PBE+D3(BJ) predicts that trigonal VHfTaSe₆ [P3m1] (+3% biaxial strain in the (0001) plane, other dimensions held) has an average nearest-neighbor distance of 2.608 Å, a shortest bond length from Se to its first coordination sphere of 2.540 Å and a longest Se bond length in the first coordination shell of 2.656 Å. DFT-r2SCAN predicts that tetragonal PbSiGe₂ [P-4m2] (+1% biaxial strain in the (001) plane, other dimensions held) has an average nearest-neighbor distance of 2.531 Å, a shortest bond length from Ge to its first coordination sphere of 2.475 Å and a longest Ge bond length in the first coordination shell of 2.698 Å. DFT-PBEsol gives C15 NbCr₂ (+2.4% biaxial strain in the (001) plane, other dimensions held) an average nearest-neighbor distance of 2.592 Å, a shortest bond length from Nb to its first coordination sphere of 2.860 Å and a longest Nb bond length in the first coordination shell of 3.022 Å. PBE+D3(BJ) gives trigonal Mo₂S₃Te [P3m1] (+4.5% uniaxial strain along [0001], other dimensions held) an average nearest-neighbor distance of 2.462 Å, a shortest bond length from Mo to its first coordination sphere of 2.399 Å and a longest Mo bond length in the first coordination shell of 2.709 Å. DFT-PBE predicts that trigonal MgZn₃O₄ [P3m1] (+3% biaxial strain in the (0001) plane, other dimensions held) has an average nearest-neighbor distance of 2.040 Å, a shortest bond length from O to its first coordination sphere of 2.033 Å and a longest O bond length in the first coordination shell of 2.053 Å. DFT-PBEsol gives orthorhombic Ga₃AlP₄ [Pmm2] (+3.38% shear strain between [100] and [010]) an average nearest-neighbor distance of 2.356 Å, a shortest bond length from P to its first coordination sphere of 2.354 Å and a longest P bond length in the first coordination shell of 2.365 Å. DFT-r2SCAN predicts that a two-dimensional structure of InGaSSe (+0.5% biaxial strain in its plane) has an average nearest-neighbor distance of 2.455 Å, an out-of-plane distance between the outermost atoms of 5.148 Å, a shortest bond length from S to its first coordination sphere of 2.360 Å and a longest S bond length in the first coordination shell of 2.564 Å. DFT-PBEsol gives monoclinic ZrSi₂N₄ [Cc] (on the lattice of GeSi2N4) an average nearest-neighbor distance of 1.755 Å and a ⟨d⟩ from the Zr site to its 4 NNs of 2.057 Å.